Simulation summary

crystal	space group	system	functional	result
VTaNbC3	P3m1	neutral Ta vacancy (site 2 of 2), 48-atom cell	DFT (PBEsol)	DOS within ~0.4 eV of EF 0.376 states/eV per atom
Ti₅Ge₃N	P6₃/mcm	S-for-N substitution (S_N), 1 of 4 replaced	r2SCAN meta-GGA	lattice parameter a 7.513 angstrom; cell parameter along the c axis 5.351 angstrom; mean dopant-site bond length (CN = 6) 2.382 angstrom; relative change in volume per atom 2.590 %
IrAg2NiAl4	Fmm2	-	r2SCAN meta-GGA	atomic volume 14 A^3/atom
FeLaGe₃ (100)	I4mm	t_film = 8.6 Å	AM05	DOS within ~0.2 eV of EF 0.690 states/eV per atom; spin polarization P close to the Fermi level -39.64 %; highest spin magnetic moment among all atomic sites 2.168 μB